Computed values

crystal, space group, theory, result
CrIrTe4, #12, r2SCAN+rVV10, bulk modulus B 49 GPa
LaHfCu, #129, r²SCAN, minimum Hf–Cu interatomic distance 2.75 angstrom; minimum La–Cu interatomic distance 3.21 angstrom